formula, symmetry, theory, result
PuHgAc2O8, "P2/m, No. 10", r2SCAN, "number of electrons in occupied 5d states per Hg atom 9.6; mercury 5d band centre (filled states only, valence band top at zero) -5.14 eV; number of electrons in occupied 6d states per Ac atom 1.0; actinium 6d band centre (filled states only, valence band top at zero) -2.45 eV; number of electrons in occupied 5f states per Ac atom 0.4; actinium 5f band centre (filled states only, valence band top at zero) -1.82 eV"
TcRb2ClF5, "I4mm, No. 107", r2SCAN, "number of electrons in occupied 2p states per F atom 5.6; fluorine 2p band centre (filled states only, valence band top at zero) -3.92 eV"
Mn2Zr2C3, "C2/m, No. 12", r2SCAN, "number of electrons in occupied 4d states per Zr atom 2.9; number of electrons in occupied 3d states per Mn atom 5.6; manganese 3d band centre (filled states only, Fermi level at zero) -2.91 eV; number of electrons in occupied 2p states per C atom 3.4; carbon 2p band centre (filled states only, Fermi level at zero) -3.62 eV"
RuCoMnV, "F-43m, No. 216", r2SCAN, "number of electrons in occupied 4d states per Ru atom 7.4; ruthenium 4d band centre (filled states only, Fermi level at zero) -3.04 eV"
Sn2Ru3Sc, "P-3m1, No. 164", r2SCAN, "number of electrons in occupied 5p states per Sn atom 2.6; tin 5p band centre (filled states only, Fermi level at zero) -3.78 eV"
Ga2CuPtTi2, "P-6m2, No. 187", r2SCAN, "number of electrons in occupied 3d states per Ti atom 2.9; titanium 3d band centre (filled states only, Fermi level at zero) -1.93 eV; number of electrons in occupied 5d states per Pt atom 8.9; platinum 5d band centre (filled states only, Fermi level at zero) -4.23 eV; number of electrons in occupied 3d states per Cu atom 9.7; copper 3d band centre (filled states only, Fermi level at zero) -3.52 eV"
Zn3AuY, "P2_1/m, No. 11", r2SCAN, "number of electrons in occupied 4d states per Y atom 2.6; yttrium 4d band centre (filled states only, Fermi level at zero) -2.65 eV; number of electrons in occupied 5d states per Au atom 9.6; gold 5d band centre (filled states only, Fermi level at zero) -5.26 eV; number of electrons in occupied 3d states per Zn atom 10; zinc 3d band centre (filled states only, Fermi level at zero) -7.65 eV"
In3CuK2Se6, "C2/c, No. 15", r2SCAN+rVV10, "number of electrons in occupied 3p states per K atom 6.0; potassium 3p band centre (filled states only, valence band top at zero) -13.97 eV; number of electrons in occupied 3d states per Cu atom 9.8; copper 3d band centre (filled states only, valence band top at zero) -1.16 eV; number of electrons in occupied 5s states per In atom 1.0; indium 5s band centre (filled states only, valence band top at zero) -6.31 eV"
C16H12F2N2O2, P-1, r2SCAN+rVV10, "number of electrons in occupied 2p states per N atom 3.8; nitrogen 2p band centre (filled states only, valence band top at zero) -4.68 eV; number of electrons in occupied 2p states per F atom 5.3; fluorine 2p band centre (filled states only, valence band top at zero) -6.30 eV"
Ga2Pt2SrBa, "P-3m1, No. 164", r2SCAN, "number of electrons in occupied 4p states per Ga atom 2.4; gallium 4p band centre (filled states only, Fermi level at zero) -2.66 eV"
IrRh2V3, "Ima2, No. 46", r2SCAN, "number of electrons in occupied 3d states per V atom 3.8; vanadium 3d band centre (filled states only, Fermi level at zero) -2.35 eV; number of electrons in occupied 4d states per Rh atom 8.2; rhodium 4d band centre (filled states only, Fermi level at zero) -3.50 eV; number of electrons in occupied 5d states per Ir atom 7.9; iridium 5d band centre (filled states only, Fermi level at zero) -3.90 eV"
Sn3Au4MgLa2, "P-4m2, No. 115", r2SCAN, "number of electrons in occupied 5s states per Sn atom 1.5; tin 5s band centre (filled states only, Fermi level at zero) -7.82 eV; number of electrons in occupied 5p states per Sn atom 3.1; tin 5p band centre (filled states only, Fermi level at zero) -3.09 eV"